DFT results

the study of adsorption in HSE06+D4 (starting from r2SCAN's structures) gives the (0 1 0) surface plane of iron diboride (#62) an adsorption energy ΔE_O calculated with HSE06+D4 of -0.88 eV, an adsorption energy ΔE_S calculated with HSE06+D4 of -2.49 eV and an E_ads(O) − E_ads(S) (HSE06+D4) of 1.618 eV. r2SCAN+rVV10 predicts that the (1 0 0) surface plane of eta-Hf₄Zn₂N has a γ_surf of 2.5 J/m². r²SCAN gives La₁₅Ni₂₀BP₂₀O₁₀ (#87) (spin polarization neglected) an atomic volume of 16 Å3/atom. r²SCAN predicts that the (0 0 1) surface plane of ZrTaCN (#123) (slab: large) has a H adsorption energy (r2SCAN) of -0.277 eV. r2SCAN+rVV10 predicts that the (1 1 0) surface plane of Ta₅Mo (#123) has an electron work function of 4.9 eV. HSE gives Zn3Al2Se6 (C2) an atomic volume of 24 Å3/atom. r²SCAN predicts that MgO (F-43m) has a ΔEf of -2.8 eV/atom. In experiments on MgO (periclase, Fm-3m), the formation enthalpy is -601.7 kJ/mol, or -3.1181 eV/atom (298 K, coarse crystals). r2SCAN+U predicts that Na₁₂Co₄(TeO₄)(CO₃)₄(PO₄)₃ (#1) has a ρ_calc of 3.29 g/cm³ and an energy relative to competing phases of 37 meV atom⁻¹. r2SCAN+rVV10 gives Ho₁₀AsTe₁₁ (#2) (spin polarization neglected) an atomic volume of 30 Å3/atom. r²SCAN predicts that MoRu₃P₂ (#31) has an atomic volume of 13 Å3/atom. r2SCAN+rVV10 predicts that the (1 0 1) surface plane of β-tin(II) fluoride (#19) has an electron affinity (semilocal DFT) of 2.26 eV and a depth of the valence band maximum below the vacuum level in semilocal DFT of 5.88 eV. r²SCAN predicts that Ba₃Cd₉In₂ (#71) has an atomic volume of 28 Å3/atom. HSE predicts that thallium(I) orthophosphate (#173) has a ΔEf of -1.6 eV/atom. r²SCAN predicts that P2-type sodium cobalt oxide has a magnetic moment of 0.0 μB/atom. r²SCAN gives the (0 1 0) surface plane of GdZn₃ (#62) a γ_surf of 1.2 J/m². HSE predicts that Gd₂SiI₂ (#166) has a calculated bandgap energy of 0.5 eV.